Task: estimate the r2SCAN+rVV10//rev-vdW-DF2 result for conversion of the ring species cyclo[CH(O)CH2CHCHCHCHCH2CH]* to cyclo[C(O)CH2CHCHCHCHCH2CH]* with release of H* onto Cu(111) (remark: not checked against measurements).
Answer: ΔE_rxn (species adsorbed separately) -0.46 eV

Task: estimate the r2SCAN-D4//ωB97X-D3(BJ) result for the gas-phase dissociative ionization e⁻ + AlCl2(hfac) → AlCl2⁺ + hfac + 2 e⁻ (hfac: hexafluoroacetylacetonato) (remark: not checked against measurements).
Answer: thermochemical reaction threshold ΔE(0 K) 13.75 eV

Q: What does LAK on r2SCAN geometries give for Zr-substituted ZnO (P63mc, Zn-site dopant fraction 6.25%, dopant concentration 2.6×10²¹ cm⁻³) (periodic array of neutral dopants, at the undoped r2SCAN lattice, no spin-orbit coupling) (remark: the same calculation in HSE06 missed its lab check)?
A: The calculated doping-induced change in the separation of the host-like conduction and valence band edges is -0.128 eV.

Q: What does PBE0-D3(BJ)//ωB97X-D3(BJ) give for the gas-phase dissociative ionization e⁻ + OsF3 → OsF2⁺ + F + 2 e⁻ (remark: not checked against measurements)?
A: The thermochemical reaction threshold ΔE(0 K) is 13.57 eV.

Task: estimate the RPBE result for Co(0001)-supported Al3 cluster (lowest form found, unreacted with the surface) (remark: the same calculation in r2SCAN+rVV10 missed its lab check).
Answer: Eb/n relative to isolated adatoms (positive = attractive) 0.32 eV, detachment energy of one atom to an isolated adatom 0.67 eV, energy per atom relative to the bulk metal -0.28 eV and binding energy per atom relative to free atoms (positive = bound) 3.44 eV

Task: estimate the r2SCAN-D4//ωB97X-D3(BJ) result for the gas-phase SiH3N(CH3)2···BCl3 adduct formed prior to ligand exchange to SiH2ClN(CH3)2 and BHCl2 (singlet) (remark: not checked against measurements).
Answer: enthalpy relative to the separated reactants at 298 K -94.4 kJ/mol

Task: estimate the GGA-PBEsol result for yttrium-doped Al0.75Sc0.25N, rocksalt phase, doping level 16.7% of cation sites (stress-free, one quasi-random Al28Sc12Y8N48 cell) (remark: not checked against measurements).
Answer: a-axis length 4.338 Å

Task: estimate the PBEsol at r2SCAN's lattice result for B_{Ga}–V_{Ga} in GaAs (charge -3, Cs symmetry).
Answer: mean B–As distance over 4 neighbors of the defect B atom in a 64-site cell with one k-point 2.165 Å

Q: What does r2SCAN + SOC give for RbTe2O6 (space group Fd-3m) (r2SCAN structure) (remark: its Fermi surface is small, so slight doping could change this greatly)?
A: The product of bulk resistivity and electron mean free path, ρ₀λ, for constant mean free path is 153 ×10⁻¹⁶ Ω m².

Q: What does CCSD(T)//ωB97X-D3(BJ) give for the gas-phase dissociation CHClBrI → CHBrI + Cl (remark: not checked against measurements)?
A: The D_0 is 3.11 eV.

Q: What does PBEsol + Boltzmann transport with a constant mean free path give for PdNb2S6 (space group C2/m) (r2SCAN structure, axes b < c < a) (remark: not checked against measurements; without dispersion, so weakly bound layers or chains may lie too far apart; it has a gap, or nearly one, in some functional, so may be no metal)?
A: The orbital MR (B ⊥ I, Bλ = 100 T nm, three-axis average) is 1.7 %, the orbital MR (B ⊥ I, Bλ = 1000 T nm, three-axis average) is 40 %, the longitudinal orbital MR (three-axis average, field × mean free path = 100 T nm) is 2.3 % and the longitudinal orbital MR (three-axis average, field × mean free path = 1000 T nm) is 40 %.

Q: What does r2SCAN meta-GGA give for an O vacancy with added NH near the interface of amorphous Al2O3 on amorphous InGaZn4O7 (0.2 Å into the amorphous Al2O3 from interface 1) (remark: one site in one model; a nearby site is lower; a lower state of another sort isn't counted; a lower structure may be missing; not checked against measurements)?
A: The NH binding energy Eb (vs. free radical, positive = bound, EF at a-InGaZn4O7 midgap) is 3.33 eV and the energy released on capture of a gas-phase NH radical (EF = E_VBM + Eg in amorphous InGaZn4O7) is 4.65 eV.

Task: estimate the LAK result for SrPd4B (space group Pnma) (r2SCAN structure, axes b < a < c).
Answer: product of bulk resistivity and electron mean free path for current along a, with constant mean free path 16.0 ×10⁻¹⁶ Ω m², b-axis ρ₀λ figure of merit in the constant-mean-free-path approximation 28.0 ×10⁻¹⁶ Ω m², ρ₀λ product along c (constant mean free path approximation) 42.6 ×10⁻¹⁶ Ω m² and ρ·λ (constant-MFP model, with ρ taken as 3/Tr σ) 24.6 ×10⁻¹⁶ Ω m²

Q: What does r2SCAN with HSE06 band edges give for Au on C's site in 4H-SiC (space group P63mc) (on the 2b site with 4 Si neighbours at a mean 1.88 Å, in the growth that favours it most, with chemical potentials relative to the elements of -0.02 eV for Au and -0.59 eV for C) (remark: not converged with the cell's size; not checked against measurements)?
A: The formation energy E_f of the defect with charge +2 for a Fermi level at the top of the valence band is 2.92 eV, the formation energy E_f of the defect with charge +1 for a Fermi level at the top of the valence band is 4.65 eV, the formation energy E_f of the defect with charge 0 for a Fermi level at the top of the valence band is 7.02 eV, the formation energy E_f of the defect with charge -1 for a Fermi level at the top of the valence band is 9.97 eV, the formation energy E_f of the defect with charge -2 for a Fermi level at the top of the valence band is 13.46 eV and the defect formation energy E^f for a mid-gap Fermi level is 6.06 eV.

Q: What does PBE0-D3(BJ) give for the gas-phase reaction HfCp(NMe2)3 + NH3 → Hf(NH2)(NMe2)3 + CpH (remark: not checked against measurements)?
A: The reaction enthalpy at 298 K is 82.6 kJ/mol and the reaction entropy at 298 K and 1 bar is 56 J/(mol K).

Task: estimate the r2SCAN+rVV10//rev-vdW-DF2 result for CH3C* dissociation to CH3* + C* on C49-TiSi2(021) (Si termination, a < c < b setting) (remark: not checked against measurements).
Answer: ΔE_rxn (species adsorbed separately) -0.49 eV

Task: estimate the optB88-vdW//r2SCAN+rVV10 result for the reaction EtSH → SEt* + H* (by S-H scission; EtSH = ethanethiol) on amorphous HfO2 with 6.7 OH/nm² (1.19 nm² cell) (remark: r2SCAN+rVV10 missed its lab check on barriers; one patch of a glass that a learned potential made; other bonds change too).
Answer: reaction barrier from the adsorbed state 0.48 eV and energy of the transition state with respect to the separated reactants -0.51 eV

Task: estimate the ωB97M-V//ωB97X-D3(BJ) result for gaseous BH2(NHMe) (name: (methylamino)borane).
Answer: nitrogen 2p content of the orbital vacated by vertical electron removal 66 %, boron 2p content of the orbital vacated by vertical electron removal 14 %, hydrogen 1s content of the orbital vacated by vertical electron removal 12 %, carbon 2p content of the orbital vacated by vertical electron removal 6 % and RMS radius of the vertically ionized orbital 1.4 Å

Q: What does optB88-vdW//rev-vdW-DF2 give for the reaction W(OH)Cl4* + H* → WCl4* + H2O* on Si-terminated tetragonal WSi2(112) (remark: the same calculation in rev-vdW-DF2 missed its lab check; the surface itself rearranges; a lower path, on which other bonds change too, may exist; a much lower path may exist; only an estimate, as no saddle converged; a reactant or product has no intact minimum; further bonds break past the saddle)?
A: The activation energy Ea (reference: reactants adsorbed separately) is 2.98 eV.

Q: What does transition-state theory on r2SCAN+rVV10 give for the reaction [C2H3O2]* + Ru(chd)(CO)3 → [C2H3O2]Ru(chd)(CO)2* + CO (Ru(chd)(CO)3 = tricarbonyl(1,3-cyclohexadiene)ruthenium) at a full inhibitor layer of acetic acid (bound by AcOH → C2H3O2* + ½ H2; 5.6 per nm²), less one molecule per cell, on bare TiN(100) (1.78 nm² cell, gas at 10 Pa) (remark: not checked against measurements; from a constrained structure, not a true saddle; its electronic state is in doubt; the final products' energy is unknown; with estimated vibrations)?
A: The log10(r_net / s⁻¹) per site at 150 °C, competing reactions neglected is -29.0, the log10(r_net / s⁻¹) per site at 250 °C, competing reactions neglected is -23.9 and the log10(r_net / s⁻¹) per site at 350 °C, competing reactions neglected is -20.5.

Task: estimate the transition-state theory on r2SCAN+rVV10 result for the reaction O-H* + MoO2Cl2 → O-MoO2Cl* + HCl at a full inhibitor layer of iodoethane (bound by EtI + H* → C2H5* + HI; 4.5 per nm²), less one molecule per cell, on amorphous Al2O3 with 7.2 OH/nm² (1.11 nm² cell, gas at 10 Pa) (remark: not checked against measurements; one patch of a glass that a learned potential made; the slab has a lower form; with estimated vibrations).
Answer: Arrhenius activation energy Ea with the adsorbed state as initial state, T = 400 °C 0.74 eV, log10 of the attempt frequency for reaction from the adsorbed state in s⁻¹ at 400 °C 13.0, decadic logarithm of the rate coefficient in s⁻¹ for reaction out of the adsorbed state at 400 °C 7.5, log10 kr (reverse reaction, kr in s⁻¹) at 400 °C 10.1 and log10 of the fraction of impinging molecules that react at 400 °C -1.6

Task: estimate the r2SCAN+rVV10 result for an O atom (in HMgO; bonded to H and Mg; accepting an H bond from O) of the adsorbed product of the step O-Mg(C5H5)* + H2O → O-Mg(OH)* + CpH (earlier: MgCp2 binds at O-H and loses Cp as CpH) on hydroxylated α-cristobalite SiO2(101) (single silanols, 4.9 OH/nm²) (coverage 0.61 per nm²) (remark: the product may have lower forms).
Answer: O–H bond length 0.95 Å, O–Mg bond length 1.84 Å, H···A contact length of the accepted hydrogen bond (D = O) 1.48 Å and height z (z = 0 at the top heavy atom of the adsorbate-free surface) 1.4 Å

Task: estimate the DFT-LDA result for wurtzite AlN with Hf on 4.17% of the cation sites and C on 4.17% of the anion sites (stress-free, one quasi-random Al46Hf2C2N46 cell, uniform polarization reversal through the layered hexagonal structure) (remark: the same calculation in r2SCAN+rVV10 missed its lab check; real films switch at far lower fields).
Answer: intrinsic Ec from the steepest slope of the path (forward) 24.9 MV/cm and Ec,int from the path's maximum slope, backward direction 23.5 MV/cm

Q: What does r2SCAN-D4//ωB97X-D3(BJ) give for the gas-phase dissociative ionization e⁻ + SiMe3(vinyl) → SiMe3 + C2H3⁺ + 2 e⁻ (remark: not checked against measurements)?
A: The thermochemical reaction threshold ΔE(0 K) is 12.71 eV.

Q: What does rev-vdW-DF2 give for the reaction AlCl2F* → AlClF* + Cl* on Al/Co-terminated CoAl(110) (remark: this method missed its lab check)?
A: The forward barrier Ea,fwd, referenced to the adsorbed reactant is 0.08 eV and the TS energy vs. gas-phase reactant is -1.96 eV.

Task: estimate the harmonic transition-state theory on r2SCAN+rVV10//rev-vdW-DF2 result for the splitting of surface-bound SiH3OC(CH3)(CHC(CH3)(O)) into surface-bound acac and SiH3 fragments on the NiSi2(111) slab terminated by silicon (acac: acetylacetonate) (remark: the same calculation in rev-vdW-DF2 missed its lab check on barriers; a lower, chelated state may have been missed).
Answer: log10(kf/s⁻¹) at 200 °C 3.2, log10(kf/s⁻¹) at 300 °C 5.0 and log10(kf/s⁻¹) at 400 °C 6.3

Q: What does r2SCAN-D4//ωB97X-D3(BJ) give for the gas-phase DEA reaction CH3F + e⁻ → CH3 + F⁻ (remark: not checked against measurements)?
A: The thermochemical reaction threshold ΔE(0 K) is 1.23 eV.

Q: What does PBE0-D3(BJ) give for the gas-phase reaction [GaMe2(OiPr)]2 → 2 GaMe2(OiPr) (remark: not checked against measurements)?
A: The dissociation enthalpy ΔH at 298 K is 186.6 kJ/mol and the reaction entropy at 298 K and 1 bar is 228 J/(mol K).

Q: What does r2SCAN+rVV10 with HSE06 band edges give for interstitial C in ZnTe (space group F-43m) (in the growth that favours it most, with chemical potentials relative to the elements of 0 eV for C) (remark: a lower state may be missing; not checked against measurements)?
A: The formation energy E_f of the defect with charge +3 for a Fermi level at the top of the valence band is 5.50 eV, the formation energy E_f of the defect with charge +2 for a Fermi level at the top of the valence band is 4.74 eV, the formation energy E_f of the defect with charge +1 for a Fermi level at the top of the valence band is 4.73 eV, the formation energy E_f of the defect with charge 0 for a Fermi level at the top of the valence band is 5.33 eV, the formation energy E_f of the defect with charge -1 for a Fermi level at the top of the valence band is 6.56 eV and the formation energy E_f of the defect with charge -2 for a Fermi level at the top of the valence band is 8.57 eV.

Task: estimate the r2SCAN+rVV10//rev-vdW-DF2 result for the reaction Al(N(CH3)2)2(MeCp)* → Al(N(CH3)2)(MeCp)* + N(CH3)2* on Al/Sc-terminated Al3Sc(111) (remark: the same calculation in rev-vdW-DF2 missed its lab check).
Answer: forward barrier Ea,fwd, referenced to the adsorbed reactant 0.63 eV and TS energy vs. gas-phase reactant -1.60 eV

Task: estimate the RPBE//rev-vdW-DF2 result for the cyclic adsorbate CH2CHCHCHCHCH on the Si termination of hexagonal MoSi2(10-11) (remark: the same calculation in rev-vdW-DF2 missed its lab check).
Answer: E_form using CH4 gas and H2 gas as references 7.73 eV

Q: What does r2SCAN meta-GGA give for a free-standing 0.5 nm thick (100) film of Nb (space group Im-3m) (3 atomic layers)?
A: The density of states at the Fermi level is 0.967 states/(eV atom).